First-principles data

| Compound | Space group | Case | Functional | Result |
|---|---|---|---|---|
| 6R-tantalum diselenide | - | - | DFT-HSE06 | electronic DOS in a window of about ±0.4 eV centered on the Fermi energy 0.454 states/eV per atom |
| Au₄In | No. 12 | neutral point defect In_Au, gold-rich, 30 atoms/cell | DFT-PBEsol | formation energy E_f 0.40 eV |
| HgZn₄STe₄(112̄0) surface | No. 160 | 6.4 Å thick layer | HISS+SOC | calculated minimum vertical band gap 2.513 eV |
| Ba4AgGe | C2/c | - | OFR2 | electronic DOS in a window of about ±0.4 eV centered on the Fermi energy 0.952 states/eV per atom |